Computed values

According to r²SCAN, of the electrons alone, at long wavelengths, Rb3NbTe4 [Cmc21] has an optical anisotropy Δn of 0.079 and a refractive index n of 2.207.
According to r²SCAN, of the electrons alone, at long wavelengths, Ge2TeI2 [P-3m1] has an optical anisotropy Δn of 1.272 and a refractive index n of 3.688.
At the r²SCAN, of the electrons alone level, TlCuHfSe3 [Cmcm] shows an optical anisotropy Δn of 0.469 and a refractive index n of 3.293.
At the r²SCAN, of the electrons alone, at long wavelengths level, demicheleite-(I) (bismuth sulfoiodide) shows an optical anisotropy Δn of 0.450 and a refractive index n of 3.037.
According to r²SCAN, of the electrons alone, at long wavelengths, TlGaTe2 [I4/mcm] has an optical anisotropy Δn of 0.161 and a refractive index n of 3.430.
At the r²SCAN, of the electrons alone, at long wavelengths level, LiSCN [Pnma] shows an optical anisotropy Δn of 0.335 and a refractive index n of 1.820.
At the r²SCAN, of the electrons alone, at long wavelengths level, gallium monoiodide (GaI) [Cmcm] shows an optical anisotropy Δn of 0.110 and a refractive index n of 3.060.
According to r²SCAN, of the electrons alone, at long wavelengths, CsAg3TiS4 [P-43m] has an optical anisotropy Δn of 0.000 and a refractive index n of 2.175.
According to HSE06, of the electrons alone, at long wavelengths, Na2TiWO6 [P-1] has an optical anisotropy Δn of 0.350 and a refractive index n of 1.881.
At the r²SCAN, of the electrons alone, at long wavelengths level, CaTaVO6 [Cm] shows an optical anisotropy Δn of 0.269 and a refractive index n of 2.080.
At the r²SCAN, of the electrons alone, at long wavelengths level, sodium yttrium bromide (Na3YBr6) [P2_1/c] shows an optical anisotropy Δn of 0.011 and a refractive index n of 1.756.
At the HSE06, of the electrons alone, at long wavelengths level, BiHg2BeF7 [P-1] shows an optical anisotropy Δn of 0.252 and a refractive index n of 1.702.